Simulation summary

Calculations on brownmillerite Sr2In2O5 (space group Ima2) (-0.8% biaxial strain in the (100) plane) with r2SCAN yield a strain-induced change in total energy of 1.121 meV per atom and an average in-plane normal stress (+ tensile, − compressive) of -1.327 GPa. With Stillinger-Weber (force field), we obtain for Cd2Hg2ZnSe5 (space group I-4m2) (-1% uniaxial strain along [001]) a strain-induced change in total energy of 0.449 meV per atom and an axial stress under uniaxial loading (tensile positive) of -0.533 GPa. With rigid-ion Morse (force field), we obtain for Ba₆ZrO₈ (space group Fm3̄m) (shear strain of +6.75% between the [110] and [001] directions) a strain-induced change in total energy of 7.589 meV per atom and a shear stress of 1.710 GPa. With r2SCAN, we obtain for ordered BaHf₀.₅Zr₀.₅F₆ (space group C222) ((100) biaxial strain, ε = +1%) a strain-induced change in total energy of 1.154 meV per atom and an average in-plane normal stress (+ tensile, − compressive) of 1.800 GPa. Calculations on TiPtGe₂ (space group Pmc2₁) (-3% uniaxial deformation along [010]) with PET-OMat-S (machine-learned potential) (remark: doubtful: it relaxed to a cell whose proportions differ from the given one's by over 8%) yield a strain-induced change in total energy of 3.447 meV per atom and an axial stress under uniaxial loading (tensile positive) of -1.855 GPa. Calculations on CoPtCu₅ (space group R3m) ((0001) biaxial strain, ε = +2.4%) with r2SCAN (remark: doubtful) yield a strain-induced change in total energy of 15.44 meV per atom. Calculations on AuVF6 (space group R-3) (+3% uniaxial strain along [0001], other dimensions held) with MACE-MPA-0 (machine-learned potential) yield a strain-induced change in total energy of 0.468 meV per atom and an axial stress under uniaxial loading (tensile positive) of 0.278 GPa. With PET-MAD-S 1.6 (machine-learned potential), we obtain for LaAgSeSO₈ (space group P3m1) (biaxially strained by +2.4% in the (0001) plane, cell otherwise fixed) a strain-induced change in total energy of 7.403 meV per atom and an average in-plane normal stress (+ tensile, − compressive) of 2.918 GPa.